## tetragonal calcium carbide (CaC₂) (P4₂/mnm)
r2SCAN+rVV10 results
mass density: 2.084 g cm⁻³
mean NN distance: 1.658 Å
a-axis lattice constant: 4.387 Å
c-axis length: 5.307 Å
mean bond length between the Ca site and its 2 nearest neighbours: 2.478 Å
measured: CaC2 (C11 tetragonal, I4/mmm): density = 2.22 g/cm³

## tetragonal Hf-Li-Al compound Hf₃LiAl₂ (P4/mmm)
r2SCAN results
mass density: 8.697 g cm⁻³
mean NN distance: 2.935 Å
a-axis lattice constant: 2.994 Å
c-axis length: 12.70 Å
average Hf-site bond length (first coordination sphere): 3.058 Å

## GaAl2N2As (Cm)
r2SCAN results
mass density: 4.510 g cm⁻³
mean NN distance: 1.998 Å
a-axis lattice constant: 11.25 Å
cell length b: 3.403 Å
c-axis length: 4.787 Å
conventional unit cell angle β: 114.4 degrees

## rhombohedral ZnSe₂C₂O₆F₆ (R-3)
r2SCAN+D3(BJ) results
mass density: 3.209 g cm⁻³
mean NN distance: 1.513 Å
a-axis lattice constant: 5.074 Å
c-axis length: 31.84 Å
average distance from Se to its 3 nearest neighbors: 1.631 Å

## monoclinic Ru-Co-Ni compound Ru₂Co₂Ni (P2/m)
PBEsol results
mass density: 10.62 g cm⁻³
mean NN distance: 2.494 Å
a-axis lattice constant: 4.481 Å
cell length b: 2.582 Å
c-axis length: 10.35 Å
conventional unit cell angle β: 98.39 degrees

## In3PAs2 (Cmc21)
r2SCAN results
mass density: 5.280 g cm⁻³
mean NN distance: 2.587 Å
a-axis lattice constant: 12.79 Å
cell length b: 7.382 Å
c-axis length: 7.001 Å
mean bond length between the In site and its 4 nearest neighbours: 2.616 Å

## rhombohedral Rh-Pb compound Rh₅Pb (R32)
PBEsol results
mass density: 13.43 g cm⁻³
mean NN distance: 2.704 Å
a-axis lattice constant: 4.801 Å
c-axis length: 13.42 Å
mean bond length between the Rh site and its 12 nearest neighbours: 2.760 Å

## MoRu2Si (P4/mmm)
r2SCAN results
mass density: 10.09 g cm⁻³
mean NN distance: 2.544 Å
a-axis lattice constant: 2.859 Å
c-axis length: 6.567 Å
mean bond length between the Mo site and its 12 nearest neighbours: 2.780 Å

## orthorhombic Ca-Mg compound CaMg (Cmmm)
PBEsol results
mass density: 1.766 g cm⁻³
mean NN distance: 3.400 Å
average distance from Mg to its 12 nearest neighbors: 3.575 Å
average distance from Ca to its 12 nearest neighbors: 3.575 Å

## rhombohedral ScZnPO (R-3m)
r2SCAN results
mass density: 4.456 g cm⁻³
mean NN distance: 2.182 Å
a-axis lattice constant: 3.743 Å
c-axis length: 28.99 Å
mean bond length between the Sc site and its 4 nearest neighbours: 2.171 Å

## monoclinic strontium calcium tin oxide (Sr₃CaSn₂O₈) (Pm)
r2SCAN results
mass density: 5.516 g cm⁻³
mean NN distance: 2.190 Å
a-axis lattice constant: 6.007 Å
cell length b: 3.341 Å
c-axis length: 10.02 Å
conventional unit cell angle β: 90.35 degrees

## orthorhombic Mg-Cu-Pt-Zn compound Mg₂Cu₃PtZn₆ (Imm2)
r2SCAN results
mass density: 7.592 g cm⁻³
mean NN distance: 2.556 Å
a-axis lattice constant: 4.984 Å
cell length b: 8.368 Å
c-axis length: 8.670 Å
average distance from Pt to its 6 nearest neighbors: 2.575 Å

## Cd4Te3Se (P-43m)
r2SCAN results
mass density: 5.631 g cm⁻³
mean NN distance: 2.746 Å
a-axis lattice constant: 6.453 Å
average distance from Te to its 4 nearest neighbors: 2.829 Å
average distance from Se to its 4 nearest neighbors: 2.696 Å

## tetragonal strontium cadmium oxide (SrCdO₂) (P4/mmm)
HSE06 results
mass density: 6.411 g cm⁻³
mean NN distance: 2.453 Å
a-axis lattice constant: 3.500 Å
c-axis length: 4.905 Å
mean bond length between the Cd site and its 6 nearest neighbours: 2.468 Å

## tetragonal Ru-Pt-Al compound Ru₂PtAl₃ (P4/mmm)
r2SCAN results
mass density: 9.771 g cm⁻³
mean NN distance: 2.566 Å
a-axis lattice constant: 3.019 Å
c-axis length: 8.914 Å
mean bond length between the Pt site and its 14 nearest neighbours: 2.815 Å

## tetragonal zinc thallium sulfide (Zn₅Tl₂S₈) (I-4m2)
r2SCAN results
mass density: 4.977 g cm⁻³
mean NN distance: 2.348 Å
a-axis lattice constant: 7.723 Å
c-axis length: 11.10 Å
mean bond length between the Tl site and its 4 nearest neighbours: 2.543 Å